At the r²SCAN+rVV10 level, a lone F ad-atom on Au(100) shows a distance to the closest Au atom at the energetically most favorable site of 2.20 Å, a zad − z_top(clean) at the lowest-energy site of 1.50 Å, a Bader charge in the ground-state adsorption site of -0.65 e and an unsigned Hirshfeld spin moment of the adatom in its ground-state adsorption site of 0.00 Bohr magnetons.